Calculated properties

formula  symmetry  case  functional  remark  result
SnGeBi4Se8  -  isolated sheet, +2% biaxial strain in its plane  r2SCAN+D3(BJ)  -  total energy per atom referenced to zero strain 5.105 meV/atom; avg. in-plane σ2D (tension > 0) 1.953 N/m
tetragonal PtIn2  I4/mcm  -  MACE-MPA-0 (machine-learned potential)  -  B0 87 GPa
orthorhombic Li3Ag2Cu  Amm2  -3% biaxial strain in the (001) plane  r2SCAN  doubtful  total energy per atom referenced to zero strain 7.094 meV/atom
tetragonal SrPdPb3  I4mm  -  r2SCAN  -  density 9.262 g/cc; average distance from each atom to its closest neighbor 2.904 angstrom; a 5.009 angstrom; length of lattice vector c 11.66 angstrom; avg. 1NN shell distance (Pb site) 2.743 angstrom
V3WC4  P4/mmm  -  r2SCAN+rVV10  doubtful: it includes the strain energy of another functional's geometry  formation energy from the elements -0.39 eV per atom
orthorhombic CrI2  Cmc21  -  r2SCAN+D3(BJ)  -  B0 17 GPa
orthorhombic Ir4CuNi3  Amm2  -  MACE-MPA-0 (machine-learned potential)  -  E − E(Fmm2 ordering) 2.717 meV/atom
Ba3FeSn2O9  P-3m1  -1.6% uniaxial strain along [11-20]  r2SCAN  -  density of electronic states g(E) within roughly 0.4 eV on either side of the Fermi level 0.098 states/eV per atom; spin polarisation near the Fermi level 80.30 %; max. atomic spin moment ms 3.487 Bohr magnetons; total energy per atom referenced to zero strain 2.330 meV/atom; stress along the uniaxial loading direction (positive for tension) -3.201 GPa
rhombohedral In4Al3NAs6  R3m  +4.5% biaxial strain in the (0001) plane, other dimensions held  HSE06  -  calculated bandgap energy 0.00 eV
HfTa2Ge2  P4/mbm  -  r2SCAN+SOC  -  density of electronic states g(E) within roughly 0.2 eV on either side of the Fermi level 0.223 states/eV per atom
orthorhombic Pb4Se3Te  Cmmm  -  r2SCAN  -  V/N 30.8 Å^3/atom
Ge2SeTe  -  isolated sheet  HSE06  -  calculated min. direct gap 1.008 eV
monoclinic TaNb3As2P2  Cm  -  PET-MAD-S 1.6 (machine-learned potential)  -  formation energy from the elements -0.92 eV per atom
tetragonal NbNiSi  P4/nmm  -  r2SCAN  -  density of electronic states g(E) within roughly 0.2 eV on either side of the Fermi level 0.772 states/eV per atom; energy per atom referenced to the Pnma structure 32.41 meV/atom
hexagonal CaLaScCu6  P6/mmm  -  r2SCAN  -  lowest Γ-point phonon frequency excluding acoustic modes (imaginary reported as negative) -33.93 cm-1
trigonal NbMo3Se2Te6  P3m1  -  r2SCAN+rVV10  -  V/N 24.8 Å^3/atom